NbCo2 in R-3m (under +0.5% of biaxial strain in the (111) plane) was studied in PBE, where its density of states within about 0.4 eV of the Fermi level equals 1.570 states/eV per atom. Co substituting for Cu in AuCuSb2 in P-3m1 (1 in 9) was studied in PBE (remark: doubtful: the average over energy may be far from the value at the Fermi level itself, and can even change the other way), where its density of states within about 0.4 eV of the Fermi level equals 0.390 states/eV per atom. Within PBE, silicon-site antimony (Sb_Si) (site 2 of 3) in V₂Si₃C₅ in P3m1 (1 of 12 replaced) is found to have a density of states within about 0.4 eV of the Fermi level of 0.393 states/eV per atom, a spin polarisation near the Fermi level of 7.97 %, a net spin moment of the cell of 1.329 μB and a largest spin moment on one atom of 0.132 μB. Within r2SCAN, O substituting for N (site 2 of 3) in Ti3NbCN3 in R3m (16.7% O) is found to have a density of states within about 0.4 eV of the Fermi level of 0.443 states/eV per atom.